DFT results

RPBE//rev-vdW-DF2 predicts that Si₃H₈* → SiH₃SiHSiH₃* + H* on Si-precovered Co/Si-terminated CoSi(100) (13.7 Si/nm²) (periodic surface cell of 1.17 square nanometres) has an E_a of the reverse step, with the products adsorbed apart as the reference of 1.91 eV and an energy of the activated complex relative to the reactant in the gas phase of 0.84 eV. rev-vdW-DF2 predicts that the reaction Ru(PF3)5* → Ru(PF3)4* + PF3* on Ru(0001) precovered with 2.5 I per nm² (1.59 nm² cell) (remark: this method missed its lab check on clean surfaces' barriers; an adsorbed state may be short-lived; the layer rearranges into a lower form than its reference; the layer has a lower arrangement that the search missed; the search may have missed a lower arrangement of the layer; the saddle is mainly another motion than the bond's breaking; further bonds break past the saddle) has an E_a of the reverse step, with the products adsorbed apart as the reference of 3.49 eV. rev-vdW-DF2 gives AlH(CH₃)₂* dissociation to AlH(CH₃)* and CH₃* on the Al-terminated RuAl(100) surface at a precoverage of 13.0 F nm⁻² (periodic surface cell of 1.07 square nanometres) (remark: this method missed its lab check on clean surfaces' barriers; a bond is so stretched that an adsorbate may be little more than its pieces; the layer rearranges into a higher form than its reference, and a lower one may exist; the surface itself rearranges; the barrier may be too high, as the path starts above the reactants' lowest state; the saddle has no imaginary mode on a rigid slab; the saddle is mainly another motion than the bond's breaking) an E_a of the reverse step, with the products adsorbed apart as the reference of 3.05 eV. RPBE//rev-vdW-DF2 gives NiCl₂* → NiCl* + Cl* on Al/Ni-terminated NiAl(110) with 7.5 preadsorbed CH₃ per nm² (periodic surface cell of 0.94 square nanometres) (remark: the layer rearranges into a lower form than its reference; an adsorbed state may be short-lived; the layer has a lower arrangement that the search missed; the saddle has no imaginary mode on a rigid slab; the layer rearranges into a higher form than its reference, and a lower one may exist; the barrier may be too low, as DFT didn't follow the whole path) an E_a of the reverse step, with the products adsorbed apart as the reference of 1.54 eV. optB88-vdW//rev-vdW-DF2 gives the reaction SiH₃Cl* → SiH₂Cl* + H* on Ru/Si-terminated CsCl-type RuSi(110) precovered with 7.2 Cl per nm² (periodic surface cell of 0.97 square nanometres) (remark: the same calculation in rev-vdW-DF2 missed its lab check on clean surfaces' barriers; the surface itself rearranges; the layer rearranges into a higher form than its reference, and a lower one may exist) an E_a of the reverse step, with the products adsorbed apart as the reference of 0.37 eV, an energy of the activated complex relative to the reactant in the gas phase of -0.48 eV and a difference in gas-referenced transition-state energy between the covered and clean surfaces (covered − clean) of 0.69 eV. r2SCAN+rVV10//rev-vdW-DF2 gives SiHCl₃* scission to SiHCl₂* + Cl* on Si-terminated Mo₃Si (110) precovered by 8.9 Cl nm⁻² (periodic surface cell of 1.35 square nanometres) (remark: the same calculation in rev-vdW-DF2 missed its lab check on clean surfaces' barriers; the layer rearranges into a higher form than its reference, and a lower one may exist; the saddle has no imaginary mode on a rigid slab; the surface itself rearranges; DFT didn't follow the whole path; the saddle is mainly another motion than the bond's breaking) an E_a of the reverse step, with the products adsorbed apart as the reference of 1.38 eV. optB88-vdW//rev-vdW-DF2 predicts that SiH₂Cl₂(ad) → SiHCl₂(ad) + H(ad) on Ni/Si-terminated NiSi(111) precovered with 6.9 × 10¹⁴ Cl atoms/cm² (periodic surface cell of 1.16 square nanometres) (remark: the same calculation in rev-vdW-DF2 missed its lab check on clean surfaces' barriers; the layer rearranges into a higher form than its reference, and a lower one may exist) has an E_a of the reverse step, with the products adsorbed apart as the reference of 0.50 eV. rev-vdW-DF2 predicts that SiH₂Cl₂* → SiHCl₂* + H* on Si-terminated NbSi₂(101̄2) with 13.7 Si/nm² preadsorbed (periodic surface cell of 1.53 square nanometres) (remark: this method missed its lab check on clean surfaces' barriers; the surface itself rearranges; the layer has a lower arrangement that the search missed) has an E_a of the reverse step, with the products adsorbed apart as the reference of 1.48 eV. RPBE//rev-vdW-DF2 gives conversion of adsorbed Mo((CH₃)₃CN)2(N(CH₃)₂)2 into Mo((CH₃)₃CN)2(CH₃NCH₂)(N(CH₃)₂)* plus adsorbed H on Mo(110), CN precoverage 4.6 nm⁻² (periodic surface cell of 1.75 square nanometres) (remark: the layer rearranges into a higher form than its reference, and a lower one may exist; the surface itself rearranges) an E_a of the reverse step, with the products adsorbed apart as the reference of 1.42 eV. RPBE//rev-vdW-DF2 gives the reaction Si3H8* → SiH3SiH2* + SiH3* on Ni-terminated δ-Ni2Si(100) (axes b < a < c) precovered with 5.7 CO per nm² (1.05 nm² cell) (remark: the layer rearranges into a higher form than its reference, and a lower one may exist; the barrier may be too high, as the path starts above the reactants' lowest state) an E_a of the reverse step, with the products adsorbed apart as the reference of 2.11 eV. RPBE//rev-vdW-DF2 predicts that cleavage of SiH₂I₂* into SiH₂I* + I* on a tetragonal WSi₂(112) slab terminated by Si and pre-covered by 4.0 N(CH₃)₂ per nm² (periodic surface cell of 1.24 square nanometres) (remark: the barrier may be too high, as the path starts above the reactants' lowest state; the saddle has no imaginary mode on a rigid slab; the layer rearranges into a higher form than its reference, and a lower one may exist) has an E_a of the reverse step, with the products adsorbed apart as the reference of 2.00 eV and an energy of the activated complex relative to the reactant in the gas phase of 2.43 eV. optB88-vdW//rev-vdW-DF2 predicts that the splitting of surface-bound HCHO into surface-bound CH₂ and one oxygen adatom on iridium (111) precovered with methylcyclopentadienyl at an areal density of 1.9 nm⁻² (periodic surface cell of 1.61 square nanometres) (remark: the same calculation in rev-vdW-DF2 missed its lab check on clean surfaces' barriers; an adsorbed state may be short-lived) has an E_a of the reverse step, with the products adsorbed apart as the reference of 1.13 eV.